Computed values

r²SCAN run on Co8Ge3Si5 (R3, #146), Ir substitutional on Co (Ir_Co) (site 3 of 4), 1/16 substitution finished: a-axis lattice constant = 6.340 angstrom, lattice constant c = 15.53 angstrom, average nearest-neighbor distance at the 13-coordinate dopant site = 2.618 angstrom, per-atom volume change ΔV/V0 = 1.823 %
r²SCAN run on BaAuIn2Si (Fmm2, #42) finished: a-axis lattice constant = 6.604 angstrom, lattice parameter b = 6.608 angstrom, lattice constant c = 11.57 angstrom, density = 7.785 g/cc, average nearest-neighbor distance ⟨dNN⟩ = 2.821 angstrom, mean shortest distance from Si to any other atom = 2.463 angstrom
HSE run on Zr3Ta3Al2C4 (P3m1, #156) finished: near-Fermi-level density of states (DOS, window half-width ≈ 0.4 eV) = 0.267 states/eV per atom
DFT-LDA run on Y3Ru2Au (P4/mmm, #123) (remark: doubtful: it includes the strain energy of another functional's geometry) finished: heat of formation = -0.5 eV per atom
DFT-LDA run on RuCo2Ag (P3m1, #156), (11-20) surface plane, 6.6 Å thick finished: electron work function = 4.4 eV
GGA-PBEsol run on Zr2Mo3Ge4 (P21/c) (remark: without LO-TO splitting) finished: highest optical phonon frequency at Γ = 302 1/cm
HSE run on CaPdIn4 (P21/m, #11) finished: near-Fermi-level density of states (DOS, window half-width ≈ 0.4 eV) = 0.303 states/eV per atom
MACE-MPA-0 (machine-learned potential) run on FeCo3Pd2 (P-3m1, #164) (remark: without LO-TO splitting) finished: highest optical phonon frequency at Γ = 213 1/cm
GGA-PBEsol run on In2NP (Cm), neutral P vacancy (site 2 of 3), 36-atom cell, from the pure elements finished: E_f = 1.1 eV
BEEF-vdW run on Ti2Rh4NiPd (Cmmm, #65) (remark: doubtful: it includes the strain energy of another functional's geometry) finished: TiRh2Ni–TiRh2Pd mixing energy (P4/mmm endmembers as reference) = 2.940 meV/atom
r²SCAN run on Ga5N2PAs2 (R3m, #160), S substitutional on As (S_As) (site 2 of 2), 1/8 substitution finished: a-axis lattice constant = 3.658 angstrom, lattice constant c = 45.02 angstrom, average nearest-neighbor distance at the 4-coordinate dopant site = 2.397 angstrom, per-atom volume change ΔV/V0 = -0.306 %
r2SCAN+rVV10+SOC run on BaPtGa (P213, #198), (0 0 1) surface plane, 3.4 Å thick finished: electron work function = 3.0 eV